Calculated properties

formula	space group	functional	theoretical electronic band gap [eV]
Ga5Al3Sb8	R3m	HSE06	1.02